Relaxed structures from a DFT study of As on Al's site in AlN (P63mc)

They can include metastable forms and reference structures, such as a clean host or a free molecule. Learned potentials proposed many of the starting structures, and made any amorphous part.

A periodic cell (Al79AsN80, charge -4), relaxed in HSE06:
160
Lattice="-12.4285 0 0 6.2142 -5.3817 9.9579 -1.5536 13.4542 0" pbc="T T T"
Al -10.88 4.444 0.012
Al -9.312 7.125 0.004
Al -9.416 12.546 0.008
Al -6.215 12.577 0.019
Al -3.016 12.551 0.01
Al -12.389 1.722 0.074
Al -9.362 1.721 0.068
As -12.43 13.118 0.414
N -7.767 -0.894 1.931
N -4.66 -0.878 1.918
N -1.555 -0.889 1.934
N -6.21 1.784 1.892
N -3.11 1.795 1.901
N -10.881 4.506 1.919
N -7.747 4.51 1.893
N -4.66 4.475 1.878
N -1.57 4.516 1.901
N -9.319 7.161 1.901
N -6.205 7.185 1.875
N -3.117 7.163 1.888
N -0.003 7.189 1.899
N -10.873 9.862 1.891
N -7.769 9.874 1.895
N -4.659 9.88 1.892
N -1.557 9.863 1.89
N -9.261 1.886 1.989
N -0.06 1.89 2
Al -3.105 8.968 2.45
Al -10.875 0.899 2.46
Al -7.778 0.903 2.512
Al -4.659 0.905 2.493
Al -1.545 0.907 2.517
Al -9.311 3.633 2.512
Al -6.218 3.575 2.459
Al -3.098 3.586 2.476
Al -0.018 3.636 2.532
Al -10.883 6.289 2.491
Al -7.754 6.288 2.47
Al -4.664 6.269 2.463
Al -1.558 6.294 2.482
Al -9.326 8.968 2.456
Al -6.21 8.981 2.458
Al -0.002 8.995 2.489
Al -7.768 11.679 2.477
Al -4.66 11.681 2.478
Al -10.841 11.636 2.576
Al -1.588 11.637 2.574
N 1.554 -0.983 2.721
N -6.213 3.57 4.344
N -9.32 8.951 4.342
N -3.111 8.951 4.338
N -6.191 -1.781 4.374
N -3.131 -1.781 4.375
N -7.76 0.896 4.42
N -4.658 0.903 4.401
N -1.565 0.9 4.427
N -9.323 3.632 4.405
N -3.098 3.588 4.373
N -0.013 3.641 4.438
N -7.759 6.279 4.359
N -4.663 6.264 4.352
N -1.553 6.286 4.377
N 1.544 6.289 4.383
N -6.212 8.969 4.356
N -0.002 8.969 4.398
N -9.201 -1.863 4.503
N -0.124 -1.86 4.502
N 1.551 1.003 4.456
Al 1.552 -0.907 4.712
Al -4.667 4.466 4.939
Al -9.319 7.178 4.949
Al -3.112 7.179 4.946
Al -7.785 9.875 4.924
Al -4.643 9.876 4.923
Al -7.731 -0.903 5.024
Al -4.661 -0.902 4.991
Al -1.593 -0.9 5.024
Al -9.321 1.824 4.989
Al -6.214 1.793 4.987
Al -3.109 1.803 4.998
Al -0.003 1.824 4.99
Al -7.753 4.481 4.951
Al -1.569 4.509 5.006
Al 1.558 4.508 5.011
Al -6.21 7.171 4.954
Al -0.004 7.177 5
Al -1.577 9.836 5.01
Al 1.575 9.835 5.013
N -6.252 -3.576 6.785
N -3.067 -3.576 6.785
N 1.552 -0.902 6.815
N -7.742 4.44 6.806
N -4.675 4.435 6.795
N -9.333 7.201 6.81
N -6.211 7.162 6.829
N -3.096 7.2 6.806
N 0.002 -3.616 6.901
N 3.105 -3.616 6.904
N -7.742 -0.896 6.916
N -4.659 -0.917 6.896
N -1.58 -0.891 6.918
N -6.205 1.777 6.884
N -3.115 1.799 6.894
N -0.017 1.815 6.901
N 3.122 1.809 6.895
N -1.573 4.501 6.904
N 1.564 4.501 6.909
N -0.002 7.16 6.894
Al -6.213 8.989 7.333
Al 0.012 -1.793 7.416
Al 3.093 -1.793 7.418
Al 1.555 0.88 7.408
Al -4.639 6.247 7.427
Al -7.787 6.25 7.432
Al -6.207 -1.835 7.514
Al -3.114 -1.834 7.514
Al -7.766 0.896 7.477
Al -4.659 0.879 7.481
Al -1.561 0.902 7.48
Al -6.21 3.586 7.453
Al -3.135 3.613 7.507
Al -0.003 3.61 7.483
Al 3.134 3.614 7.502
Al -1.595 6.299 7.52
Al 1.592 6.301 7.52
Al -3.127 8.96 7.466
Al 0 8.952 7.488
Al 3.127 8.961 7.47
N -4.663 -4.092 9.071
N -4.258 5.994 9.127
N 4.258 6 9.132
N 0.003 -1.808 9.348
N 1.539 0.867 9.34
N -1.559 -4.484 9.357
N 1.555 -4.47 9.381
N 4.663 -4.479 9.362
N -6.24 -1.79 9.406
N -3.083 -1.786 9.407
N 3.104 -1.797 9.35
N -4.664 0.869 9.379
N -1.536 0.882 9.375
N 4.659 0.888 9.376
N -3.075 3.491 9.395
N 3.071 3.5 9.392
N -6.213 3.558 9.354
N 0 3.604 9.377
N -1.519 6.314 9.408
N 1.518 6.319 9.408
Al -0.017 -3.603 9.941
Al 3.123 -3.594 9.945
Al -1.542 -0.912 9.947
Al 1.548 -0.918 9.924
Al 0.008 1.802 9.927
Al 3.087 1.75 9.943
Al -4.642 4.468 9.931
Al -1.576 4.511 9.94
Al 1.575 4.517 9.937
Al 4.641 4.47 9.929
Al 4.657 -0.906 9.953
Al -6.214 1.785 9.953

A periodic cell (Al79AsN80, charge -2), relaxed in HSE06:
160
Lattice="-12.4285 0 0 6.2142 -5.3817 9.9579 -1.5536 13.4542 0" pbc="T T T"
Al -10.89 4.456 0.008
Al -9.313 7.136 0.011
Al -12.418 7.178 0.001
Al -4.642 9.894 0.001
Al -6.173 12.564 0.016
Al -3.035 12.603 0.049
Al -12.44 1.726 0.052
As -12.824 12.805 0.225
N -7.778 -0.905 1.904
N -4.664 -0.89 1.915
N -9.357 1.773 1.902
N -6.23 1.781 1.895
N -3.11 1.795 1.901
N -10.883 4.486 1.911
N -7.773 4.469 1.89
N -4.664 4.479 1.881
N -1.563 4.498 1.896
N -9.321 7.16 1.908
N -6.213 7.172 1.886
N -3.106 7.183 1.883
N 0.002 7.189 1.901
N -10.874 9.872 1.901
N -7.769 9.867 1.9
N -4.662 9.873 1.903
N -1.547 9.902 1.894
N -1.584 -0.901 1.963
N -0.016 1.832 1.968
Al -7.792 0.88 2.49
Al -4.666 0.899 2.49
Al -1.555 0.898 2.523
Al -9.333 3.575 2.483
Al -6.218 3.575 2.466
Al -3.106 3.588 2.479
Al -0.016 3.612 2.515
Al -10.88 6.279 2.491
Al -7.764 6.267 2.473
Al -4.656 6.276 2.463
Al -1.553 6.289 2.476
Al -9.327 8.967 2.474
Al -6.215 8.969 2.473
Al -3.099 8.982 2.468
Al 0.003 8.994 2.492
Al -7.776 11.666 2.484
Al -4.68 11.664 2.511
Al -10.909 0.933 2.629
Al -10.86 11.649 2.57
Al -1.6 11.665 2.628
N 1.549 -0.897 2.702
N -6.201 -1.789 4.384
N -3.133 -1.789 4.406
N -7.775 0.895 4.401
N -4.663 0.899 4.396
N -1.561 0.902 4.427
N -9.319 3.6 4.384
N -6.215 3.574 4.358
N -3.101 3.586 4.375
N -0.016 3.622 4.419
N -7.757 6.27 4.37
N -4.652 6.266 4.355
N -1.548 6.282 4.371
N 1.551 6.277 4.386
N -9.315 8.948 4.369
N -6.211 8.967 4.372
N -3.109 8.959 4.358
N -0.003 8.968 4.397
N -9.218 -1.857 4.49
N -0.107 -1.853 4.52
N 1.546 1.019 4.523
Al 1.557 -0.902 4.76
Al -4.663 4.47 4.946
Al -6.198 7.168 4.95
Al -3.102 7.176 4.947
Al -7.741 -0.904 5.018
Al -4.67 -0.899 4.992
Al -1.592 -0.896 5.032
Al -9.308 1.821 5.025
Al -6.218 1.791 4.978
Al -3.115 1.801 4.995
Al -0.024 1.833 5.033
Al -7.759 4.476 4.952
Al -1.568 4.503 4.994
Al 1.555 4.491 4.991
Al -9.316 7.169 4.956
Al 0 7.173 4.987
Al -1.57 9.834 5.022
Al 1.57 9.838 5.007
Al -7.775 9.867 4.952
Al -4.65 9.867 4.955
N -6.224 -3.591 6.837
N -3.083 -3.583 6.839
N 1.554 -0.897 6.824
N -4.667 4.445 6.812
N -7.758 4.463 6.837
N -9.314 7.178 6.84
N -6.187 7.163 6.833
N -3.078 7.194 6.814
N 0.003 -3.613 6.911
N 3.104 -3.611 6.896
N -7.747 -0.894 6.913
N -4.667 -0.907 6.896
N -1.575 -0.887 6.921
N -6.21 1.786 6.88
N -3.115 1.796 6.891
N -0.021 1.814 6.924
N 3.129 1.806 6.916
N -1.564 4.493 6.894
N 1.563 4.491 6.894
N 0.01 7.164 6.885
Al 0.015 -1.791 7.425
Al 3.092 -1.791 7.424
Al 1.553 0.882 7.425
Al -4.611 6.248 7.439
Al -7.749 6.268 7.39
Al -6.201 8.967 7.383
Al -6.213 -1.821 7.499
Al -3.113 -1.809 7.483
Al -7.756 0.895 7.487
Al -4.662 0.889 7.478
Al -1.565 0.903 7.492
Al -6.203 3.589 7.455
Al -3.123 3.602 7.497
Al -0.002 3.608 7.489
Al 3.121 3.599 7.482
Al -1.567 6.288 7.496
Al 1.578 6.293 7.491
Al -3.112 8.951 7.468
Al 0.004 8.954 7.487
Al 3.111 8.964 7.465
N -4.664 -4.329 9.218
N -4.297 6.063 9.175
N -7.871 6.208 9.228
N 4.626 -4.461 9.349
N -1.556 -4.501 9.369
N 1.554 -4.481 9.383
N -6.23 -1.816 9.396
N -3.106 -1.804 9.382
N 0.003 -1.805 9.352
N 3.1 -1.785 9.35
N -4.662 0.873 9.379
N -1.542 0.877 9.386
N 1.556 0.895 9.35
N 4.67 0.898 9.381
N -3.068 3.507 9.389
N -6.196 3.579 9.359
N 0.018 3.599 9.383
N 3.119 3.591 9.379
N -1.47 6.289 9.388
N 1.593 6.306 9.391
Al -3.109 -3.612 9.948
Al -0.008 -3.601 9.945
Al 3.101 -3.575 9.947
Al -1.547 -0.917 9.944
Al 1.55 -0.899 9.93
Al 4.657 -0.905 9.949
Al 0.008 1.797 9.94
Al 3.108 1.794 9.939
Al -4.618 4.488 9.939
Al -1.556 4.492 9.949
Al 4.69 4.492 9.944
Al -3.097 7.132 9.942

A periodic cell (Al79AsN80), relaxed in HSE06:
160
Lattice="-12.4285 0 0 6.2142 -5.3817 9.9579 -1.5536 13.4542 0" pbc="T T T"
Al -6.212 1.791 0.002
Al -3.108 1.774 0.022
Al -4.661 4.48 0.001
Al -3.111 7.182 0.005
Al -7.749 9.879 0.013
Al -1.572 9.879 0.012
Al -12.432 12.557 0.004
Al -9.317 12.557 0.005
Al -4.661 9.841 0.151
N -4.661 11.66 0.237
Al -6.237 12.571 0.156
Al -3.086 12.57 0.154
N -10.861 -0.902 1.903
N -7.781 -0.9 1.904
N -9.321 1.786 1.892
N -6.222 1.813 1.904
N -3.107 1.79 1.921
N 0.009 1.806 1.894
N -10.871 4.482 1.88
N -7.77 4.481 1.88
N -4.661 4.486 1.903
N -1.554 4.478 1.887
N -9.315 7.181 1.882
N -6.223 7.161 1.896
N -3.098 7.161 1.9
N -0.005 7.179 1.886
N -10.875 9.87 1.891
N -7.759 9.872 1.911
N -1.561 9.87 1.91
N -4.769 -0.832 2.04
N -1.446 -0.834 2.039
N -4.66 9.739 2.036
Al -4.661 11.66 2.285
Al -10.872 6.28 2.432
Al -10.876 0.893 2.485
Al -7.765 0.895 2.489
Al -4.679 0.93 2.547
Al -1.535 0.928 2.544
Al -9.315 3.579 2.46
Al -6.219 3.596 2.487
Al -3.108 3.589 2.49
Al 0 3.589 2.464
Al -7.767 6.267 2.465
Al -4.661 6.281 2.489
Al -1.555 6.266 2.468
Al -6.232 8.938 2.54
Al -3.089 8.939 2.542
Al -9.32 8.978 2.468
Al -0.001 8.977 2.47
Al -10.875 11.662 2.493
Al -7.8 11.661 2.546
Al -1.521 11.66 2.545
N -3.107 -1.795 4.341
N 1.555 6.278 4.324
N -9.322 -1.794 4.397
N -6.237 -1.807 4.435
N 0.023 -1.808 4.433
N -7.768 0.897 4.395
N -4.663 0.925 4.436
N -1.551 0.924 4.434
N 1.554 0.897 4.39
N -9.314 3.583 4.361
N -6.218 3.594 4.392
N -3.107 3.597 4.394
N -0.004 3.588 4.365
N -7.765 6.269 4.366
N -4.661 6.281 4.395
N -1.556 6.269 4.368
N -9.328 8.974 4.368
N -6.238 8.954 4.429
N -3.083 8.953 4.43
N 0.007 8.974 4.369
Al -4.646 -0.905 4.94
Al -1.567 -0.906 4.939
Al 1.556 4.485 4.876
Al -9.322 7.175 4.88
Al 0.002 7.174 4.881
Al -4.66 9.88 4.938
Al -7.775 -0.895 4.996
Al 1.56 -0.895 4.994
Al -9.322 1.795 4.969
Al -6.221 1.802 4.994
Al -3.107 1.808 5.002
Al 0.008 1.802 4.986
Al -7.772 4.485 4.967
Al -4.662 4.487 4.978
Al -1.55 4.484 4.969
Al -6.22 7.166 4.985
Al -3.102 7.166 4.986
Al -7.78 9.858 4.996
Al -1.541 9.857 4.997
Al 1.554 9.866 4.971
N 1.555 4.502 6.773
N -9.337 7.166 6.778
N 0.018 7.165 6.78
N -6.228 -3.605 6.894
N -3.106 -3.593 6.865
N 0.015 -3.606 6.895
N 3.107 -3.599 6.879
N -7.777 -0.894 6.893
N -4.661 -0.9 6.867
N -1.549 -0.899 6.865
N 1.561 -0.894 6.892
N -6.224 1.801 6.892
N -3.104 1.804 6.898
N 0.015 1.81 6.886
N 3.1 1.808 6.875
N -7.778 4.491 6.875
N -4.661 4.486 6.882
N -1.542 4.49 6.877
N -6.226 7.166 6.886
N -3.095 7.165 6.887
Al -3.105 -1.796 7.446
Al -6.213 -1.794 7.456
Al 0 -1.796 7.459
Al 3.105 -1.8 7.478
Al -7.775 0.901 7.471
Al -4.662 0.893 7.456
Al -1.548 0.894 7.454
Al 1.557 0.898 7.476
Al -6.218 3.594 7.471
Al -3.104 3.595 7.474
Al -0.003 3.591 7.476
Al 3.112 3.59 7.472
Al -7.768 6.273 7.477
Al -4.661 6.278 7.472
Al -1.553 6.272 7.478
As 1.556 6.275 7.499
Al -6.21 8.969 7.462
Al -3.11 8.969 7.463
Al 0.008 8.97 7.484
Al 3.099 8.971 7.481
N -4.661 -4.488 9.364
N -1.551 -4.488 9.367
N 1.558 -4.513 9.377
N 4.654 -4.513 9.374
N -6.218 -1.799 9.359
N -3.105 -1.797 9.354
N 0.005 -1.799 9.361
N 3.104 -1.812 9.376
N -4.663 0.901 9.363
N -1.546 0.9 9.357
N 1.556 0.896 9.373
N 4.652 0.9 9.367
N -6.226 3.601 9.37
N -3.096 3.603 9.372
N 0.023 3.605 9.369
N 3.084 3.604 9.367
N -7.794 6.291 9.37
N -4.661 6.282 9.366
N -1.528 6.291 9.371
Al -3.106 -3.591 9.95
Al -4.66 -0.902 9.935
Al -1.551 -0.9 9.939
Al 4.657 -0.902 9.947
Al -6.22 1.799 9.943
Al -3.1 1.799 9.937
Al -6.217 -3.594 9.953
Al 0.004 1.798 9.956
Al -4.661 4.491 9.953

A periodic cell (Al79AsN80, charge +1, net moment 1 μB), relaxed in HSE06:
160
Lattice="-12.4285 0 0 6.2142 -5.3817 9.9579 -1.5536 13.4542 0" pbc="T T T"
Al -12.394 1.824 0.019
Al -9.315 1.797 0.004
Al -6.22 1.798 0.003
Al -3.142 1.825 0.019
Al -10.866 4.492 0.005
Al -7.768 4.483 0
Al -4.669 4.496 0.007
Al -1.554 4.498 0.012
Al -12.428 7.177 0.002
Al -9.319 7.178 0.005
Al -6.215 7.176 0.002
Al -3.108 7.178 0.002
Al -10.873 9.867 0.005
Al -7.769 9.867 0.006
Al -4.663 9.859 0.003
Al -1.552 9.859 0.003
Al -3.107 12.525 0.005
Al -12.426 12.556 0.004
Al -9.321 12.559 0
Al -6.217 12.556 0.004
N -10.876 -0.895 1.9
N -7.767 -0.894 1.9
N -4.659 -0.895 1.9
N -1.554 -0.888 1.889
N -9.323 1.792 1.9
N -6.211 1.792 1.899
N -3.104 1.795 1.898
N -0.004 1.793 1.898
N -10.876 4.479 1.899
N -7.766 4.478 1.897
N -4.659 4.485 1.902
N -1.554 4.486 1.905
N -9.321 7.172 1.909
N -6.21 7.176 1.9
N -3.107 7.177 1.902
N -0.003 7.176 1.9
N -10.873 9.867 1.912
N -7.769 9.867 1.913
N -4.66 9.869 1.902
N -1.554 9.869 1.902
Al -10.873 0.897 2.494
Al -7.767 0.9 2.49
Al -4.662 0.897 2.494
Al -1.554 0.9 2.5
Al -9.32 3.587 2.49
Al -6.213 3.586 2.49
Al -3.107 3.594 2.497
Al -0.002 3.591 2.495
Al -10.882 6.272 2.48
Al -7.76 6.27 2.478
Al -4.659 6.279 2.492
Al -1.556 6.281 2.493
Al -9.321 8.964 2.49
Al -6.211 8.967 2.486
Al -3.107 8.969 2.489
Al -0.003 8.968 2.486
Al -10.874 11.666 2.485
Al -7.768 11.666 2.485
Al -4.662 11.662 2.49
Al -1.553 11.662 2.49
N -9.321 -1.788 4.389
N -6.215 -1.789 4.39
N -3.106 -1.793 4.388
N -0.002 -1.792 4.388
N -7.767 0.9 4.39
N -4.657 0.898 4.389
N -1.556 0.895 4.391
N 1.551 0.899 4.39
N -9.322 3.586 4.39
N -6.209 3.583 4.388
N -3.107 3.587 4.392
N -0.006 3.582 4.389
N -7.754 6.264 4.374
N -4.659 6.278 4.393
N -1.555 6.279 4.393
N 1.539 6.265 4.375
N -9.322 8.956 4.416
N -6.214 8.968 4.394
N -3.107 8.97 4.39
N -0.001 8.969 4.394
Al -9.321 7.127 4.929
Al -7.76 9.874 4.936
Al 1.545 9.875 4.936
Al -7.768 -0.888 4.975
Al -4.655 -0.892 4.976
Al -1.554 -0.896 4.982
Al 1.549 -0.891 4.976
Al -9.322 1.794 4.978
Al -6.211 1.793 4.979
Al -3.106 1.796 4.984
Al -0.004 1.792 4.983
Al -7.762 4.472 4.975
Al -4.66 4.483 4.98
Al -1.555 4.483 4.981
Al 1.548 4.472 4.976
Al -6.213 7.169 4.972
Al -3.107 7.175 4.979
Al -0.001 7.17 4.973
Al -4.657 9.868 4.974
Al -1.558 9.869 4.974
N -9.321 6.973 6.821
N -3.107 -3.586 6.876
N 0 -3.585 6.877
N -6.189 -3.539 6.883
N 3.081 -3.536 6.882
N -7.767 -0.888 6.88
N -4.652 -0.889 6.878
N -1.555 -0.9 6.881
N 1.546 -0.887 6.877
N -6.206 1.785 6.88
N -3.103 1.797 6.883
N -0.009 1.786 6.881
N 3.105 1.788 6.878
N -7.751 4.446 6.877
N 1.536 4.446 6.877
N -4.658 4.484 6.882
N -1.555 4.485 6.882
N -6.22 7.174 6.879
N -3.107 7.178 6.881
N 0.007 7.176 6.88
As 3.106 8.967 7.44
Al -3.104 -1.792 7.47
Al -0.003 -1.789 7.47
Al -6.205 -1.73 7.485
Al 3.098 -1.728 7.485
Al -7.766 0.912 7.469
Al -4.651 0.905 7.472
Al -1.557 0.893 7.473
Al 1.546 0.907 7.469
Al -6.2 3.572 7.472
Al -3.105 3.589 7.473
Al -0.015 3.571 7.473
Al 3.106 3.578 7.466
Al -7.733 6.217 7.47
Al 1.519 6.218 7.47
Al -4.655 6.274 7.469
Al -1.558 6.275 7.469
Al -6.18 8.956 7.478
Al -3.107 8.97 7.467
Al -0.035 8.957 7.478
N -4.664 -4.482 9.367
N -1.553 -4.483 9.366
N 1.557 -4.482 9.367
N 4.66 -4.458 9.354
N -6.215 -1.783 9.371
N -3.109 -1.795 9.368
N 0.002 -1.793 9.368
N 3.107 -1.782 9.372
N -4.659 0.9 9.373
N -1.555 0.896 9.374
N 1.553 0.901 9.369
N 4.661 0.901 9.369
N -6.211 3.589 9.373
N -3.107 3.59 9.376
N -0.004 3.589 9.374
N 3.107 3.59 9.368
N -7.767 6.28 9.365
N -4.662 6.281 9.371
N -1.552 6.281 9.371
N 1.552 6.28 9.365

A periodic cell (Al79AsN80, charge +2), relaxed in HSE06:
160
Lattice="-12.4285 0 0 6.2142 -5.3817 9.9579 -1.5536 13.4542 0" pbc="T T T"
Al -12.383 1.821 0.018
Al -9.312 1.798 0.004
Al -6.223 1.798 0.005
Al -3.153 1.821 0.018
Al -10.868 4.491 0.005
Al -7.767 4.486 0.003
Al -4.668 4.492 0.006
Al -1.554 4.495 0.012
Al -12.429 7.176 0
Al -6.213 7.174 0
Al -3.108 7.175 0.002
Al -4.662 9.856 0.004
Al -1.553 9.856 0.003
Al -3.107 12.505 0.017
Al -12.421 12.554 0.01
Al -9.321 12.558 0
Al -6.222 12.554 0.011
N -10.877 -0.895 1.902
N -7.767 -0.895 1.902
N -4.658 -0.895 1.902
N -1.553 -0.884 1.887
N -9.325 1.792 1.898
N -6.21 1.792 1.899
N -3.096 1.787 1.888
N -0.011 1.787 1.888
N -10.879 4.479 1.902
N -7.766 4.481 1.903
N -4.656 4.48 1.9
N -1.554 4.482 1.902
N -9.322 7.17 1.907
N -6.211 7.175 1.904
N -3.106 7.176 1.901
N -0.002 7.175 1.903
N -10.879 9.869 1.906
N -7.764 9.869 1.907
N -4.658 9.872 1.902
N -1.556 9.872 1.901
Al -10.873 0.897 2.495
Al -7.767 0.9 2.489
Al -4.662 0.897 2.496
Al -1.554 0.898 2.512
Al -9.321 3.586 2.489
Al -6.212 3.587 2.491
Al -3.105 3.59 2.497
Al -0.004 3.59 2.496
Al -10.881 6.274 2.482
Al -7.762 6.273 2.48
Al -4.657 6.276 2.489
Al -1.557 6.279 2.49
Al -9.322 8.968 2.455
Al -6.208 8.967 2.481
Al -3.107 8.968 2.489
Al -0.006 8.968 2.481
Al -10.874 11.666 2.482
Al -7.768 11.666 2.483
Al -4.662 11.662 2.493
Al -1.552 11.662 2.493
N -9.321 -1.795 4.396
N -6.214 -1.795 4.396
N -3.104 -1.791 4.389
N -0.003 -1.791 4.388
N -7.768 0.899 4.389
N -4.658 0.898 4.391
N -1.553 0.897 4.396
N 1.551 0.898 4.39
N -9.322 3.588 4.389
N -6.214 3.589 4.392
N -3.107 3.583 4.391
N 0 3.585 4.392
N -7.769 6.281 4.396
N -4.66 6.277 4.391
N -1.554 6.276 4.391
N 1.554 6.28 4.396
N -9.322 8.97 4.377
N -6.216 8.971 4.396
N -3.107 8.97 4.392
N 0.001 8.971 4.396
Al -9.322 7.176 4.9
Al -7.769 9.866 4.901
Al 1.554 9.866 4.901
Al -7.768 -0.887 4.969
Al -4.655 -0.893 4.973
Al -1.553 -0.895 4.986
Al 1.548 -0.893 4.973
Al -9.322 1.795 4.977
Al -6.213 1.796 4.977
Al -3.107 1.795 4.988
Al 0 1.794 4.986
Al -7.768 4.478 4.97
Al -4.659 4.482 4.979
Al -1.555 4.481 4.981
Al 1.554 4.478 4.972
Al -6.206 7.17 4.968
Al -3.107 7.174 4.975
Al -0.008 7.17 4.969
Al -4.656 9.871 4.97
Al -1.558 9.871 4.97
N -6.281 -3.626 6.888
N -3.12 -3.584 6.875
N 0.014 -3.585 6.875
N 3.174 -3.627 6.888
N -7.768 -0.897 6.875
N -4.668 -0.912 6.877
N -1.553 -0.9 6.883
N 1.561 -0.913 6.876
N -6.215 1.794 6.879
N -3.107 1.789 6.886
N 0.004 1.791 6.883
N 3.106 1.794 6.878
N -7.777 4.497 6.876
N -4.66 4.484 6.881
N -1.552 4.482 6.882
N 1.562 4.498 6.877
N -6.214 7.176 6.875
N -3.106 7.18 6.878
N 0 7.176 6.876
N -9.321 7.253 6.888
Al -3.104 -1.789 7.474
Al -0.003 -1.79 7.474
Al -6.221 -1.742 7.483
Al 3.113 -1.743 7.483
Al -7.768 0.912 7.469
Al -4.661 0.9 7.47
Al -1.553 0.897 7.475
Al 1.554 0.898 7.47
Al -6.212 3.586 7.467
Al -3.107 3.583 7.473
Al -0.001 3.584 7.47
Al 3.106 3.584 7.471
Al -7.72 6.258 7.482
Al -4.649 6.271 7.468
Al -1.565 6.27 7.468
Al 1.506 6.258 7.482
Al -6.172 8.94 7.481
Al -0.042 8.939 7.482
Al -3.107 8.97 7.464
As 3.107 8.969 7.467
N 4.66 -4.484 9.287
N -4.665 -4.485 9.361
N -1.553 -4.484 9.363
N 1.558 -4.485 9.362
N -6.219 -1.797 9.363
N -3.109 -1.795 9.37
N 0.002 -1.795 9.37
N 3.111 -1.797 9.362
N -4.663 0.895 9.37
N -1.553 0.896 9.374
N 1.556 0.895 9.368
N 4.66 0.895 9.367
N -6.217 3.59 9.368
N -3.108 3.588 9.377
N 0.002 3.59 9.37
N 3.107 3.59 9.368
N -7.769 6.285 9.363
N -4.663 6.281 9.368
N -1.552 6.281 9.368
N 1.555 6.284 9.363
Al -3.107 1.791 9.957
Al -4.662 4.484 9.956
Al -1.552 4.484 9.957

A periodic cell (Al79AsN80, charge +2), relaxed in HSE06:
160
Lattice="-12.4285 0 0 6.2142 -5.3817 9.9579 -1.5536 13.4542 0" pbc="T T T"
Al -12.383 1.819 0.019
Al -9.312 1.796 0.005
Al -6.223 1.796 0.005
Al -3.153 1.819 0.019
Al -10.867 4.489 0.006
Al -7.766 4.484 0.003
Al -4.668 4.49 0.007
Al -1.554 4.493 0.013
Al -12.429 7.174 0.001
Al -9.321 7.17 -0.001
Al -6.213 7.172 0.001
Al -3.107 7.174 0.003
Al -7.766 9.864 -0.001
Al -4.661 9.854 0.005
Al -1.552 9.855 0.004
Al -3.107 12.504 0.018
Al -12.42 12.552 0.011
Al -9.321 12.556 0
Al -6.222 12.552 0.011
N -10.876 -0.897 1.902
N -7.767 -0.897 1.902
N -4.658 -0.897 1.903
N -1.553 -0.885 1.888
N -9.324 1.79 1.899
N -6.21 1.79 1.9
N -3.096 1.785 1.888
N -0.01 1.785 1.889
N -10.879 4.477 1.902
N -7.766 4.479 1.903
N -4.656 4.478 1.901
N -1.553 4.48 1.902
N -9.322 7.168 1.908
N -6.211 7.173 1.904
N -3.106 7.174 1.902
N -0.002 7.174 1.904
N -10.878 9.867 1.906
N -7.763 9.867 1.907
N -4.657 9.87 1.902
N -1.555 9.87 1.901
Al -10.873 0.895 2.495
Al -7.767 0.898 2.49
Al -4.661 0.895 2.496
Al -1.553 0.896 2.513
Al -9.32 3.585 2.489
Al -6.212 3.585 2.492
Al -3.105 3.588 2.497
Al -0.003 3.588 2.497
Al -10.88 6.272 2.482
Al -7.762 6.271 2.481
Al -4.656 6.274 2.489
Al -1.556 6.277 2.491
Al -9.321 8.966 2.456
Al -6.207 8.965 2.482
Al -3.107 8.966 2.49
Al -0.006 8.966 2.482
Al -10.874 11.664 2.483
Al -7.768 11.664 2.483
Al -4.662 11.66 2.494
Al -1.551 11.66 2.493
N -9.321 -1.797 4.396
N -6.214 -1.797 4.397
N -3.104 -1.792 4.39
N -0.002 -1.793 4.389
N -7.767 0.897 4.39
N -4.658 0.896 4.392
N -1.553 0.896 4.397
N 1.552 0.896 4.391
N -9.322 3.586 4.39
N -6.214 3.587 4.392
N -3.106 3.582 4.392
N 0 3.583 4.392
N -7.769 6.279 4.397
N -4.659 6.275 4.391
N -1.554 6.274 4.392
N 1.555 6.278 4.397
N -9.321 8.968 4.377
N -6.215 8.969 4.397
N -3.107 8.968 4.392
N 0.002 8.969 4.397
Al -9.321 7.174 4.9
Al -7.769 9.864 4.901
Al 1.555 9.864 4.901
Al -7.767 -0.889 4.97
Al -4.655 -0.895 4.974
Al -1.553 -0.897 4.986
Al 1.548 -0.895 4.973
Al -9.322 1.793 4.977
Al -6.213 1.794 4.978
Al -3.107 1.793 4.989
Al 0.001 1.792 4.987
Al -7.768 4.477 4.971
Al -4.659 4.48 4.979
Al -1.555 4.479 4.981
Al 1.554 4.476 4.973
Al -6.206 7.169 4.968
Al -3.107 7.172 4.976
Al -0.008 7.169 4.969
Al -4.655 9.869 4.971
Al -1.558 9.869 4.971
N -6.281 -3.628 6.888
N -3.12 -3.586 6.876
N 0.015 -3.586 6.876
N 3.175 -3.628 6.888
N -7.768 -0.899 6.876
N -4.667 -0.914 6.878
N -1.552 -0.901 6.884
N 1.561 -0.914 6.877
N -6.215 1.792 6.879
N -3.107 1.787 6.886
N 0.004 1.79 6.884
N 3.106 1.792 6.878
N -7.777 4.496 6.877
N -4.66 4.482 6.882
N -1.552 4.48 6.883
N 1.563 4.496 6.877
N -6.213 7.174 6.876
N -3.106 7.178 6.878
N 0 7.174 6.876
N -9.321 7.251 6.889
Al -3.103 -1.791 7.475
Al -0.002 -1.792 7.475
Al -6.22 -1.744 7.484
Al 3.114 -1.744 7.484
Al -7.768 0.91 7.47
Al -4.66 0.898 7.471
Al -1.552 0.895 7.475
Al 1.554 0.896 7.47
Al -6.211 3.585 7.467
Al -3.107 3.582 7.474
Al -0.001 3.582 7.47
Al 3.107 3.582 7.472
Al -7.72 6.256 7.482
Al -4.648 6.269 7.468
Al -1.565 6.268 7.469
Al 1.507 6.256 7.483
Al -6.172 8.938 7.482
Al -0.041 8.938 7.482
Al -3.106 8.969 7.465
As 3.107 8.967 7.467
N 4.661 -4.486 9.287
N -4.665 -4.487 9.362
N -1.553 -4.485 9.363
N 1.558 -4.487 9.362
N -6.218 -1.799 9.363
N -3.109 -1.797 9.371
N 0.003 -1.797 9.37
N 3.111 -1.799 9.363
N -4.663 0.893 9.37
N -1.552 0.894 9.374
N 1.556 0.893 9.368
N 4.66 0.893 9.368
N -6.216 3.588 9.368
N -3.107 3.586 9.378
N 0.003 3.588 9.37
N 3.108 3.588 9.369
N -7.769 6.283 9.363
N -4.662 6.28 9.369
N -1.551 6.279 9.369
N 1.555 6.283 9.364
Al -4.662 4.483 9.957
